DFT results

crystal; case; method; remark; log10 of the uptake rate on W(110) over that on SiO2 (250 °C); log10 of the uptake rate on W(110) over that on SiO2 (350 °C)
bare tungsten(110) versus amorphous SiO2, OH coverage 4.1 nm⁻²; initial uptake of bis(acetylacetonato)dicarbonylruthenium with no inhibitor, precursor partial pressure 10 Pa; transition-state theory on rev-vdW-DF2//r2SCAN+rVV10 (no better than guessing on published processes); "this method missed its lab check on sticking probabilities; first steps on ideal surfaces, not a film's selectivity; one patch of a glass that a learned potential made; the slab has a lower form; this approach missed its lab check on selectivity; uptake on SiO2 is rough; uptake on W(110) may be too high"; 11.5; 10.0